r2SCAN+rVV10 run on tetragonal-phase (P4mm) PbTiO3(001) with SrO-terminated SrRuO3(001) top and bottom contacts shorted together, 17 cation planes thick, ending in TiO2, cubic perovskite SrRuO3 strained to fit the film, abrupt single-domain model, with Hf in place of all the outermost cations at its top interface, polarized away from the top interface, at the interface that the polarization points away from (remark: not checked against measurements) finished: areal density of contacts from the film's Hf to the electrode's Sr = 26.6 per nm², shortest length of contacts from the film's Hf to the electrode's Sr = 3.50 Å, mean length of contacts from the film's Hf to the electrode's Sr = 3.50 Å